Simulation summary

Formula; Space group; Functional; Result
Cs7Fe2O8; #14; r2SCAN+U; "average QTAIM atomic volume of Cs 34.2 Å3; average QTAIM atomic volume of Fe 8.7 Å3; average QTAIM atomic volume of O 17.8 Å3"
Zr2AgAl3; #166; DFT (r2SCAN); "average QTAIM atomic volume of Zr 17.4 Å3; average QTAIM atomic volume of Ag 24.8 Å3; average QTAIM atomic volume of Al 15.9 Å3"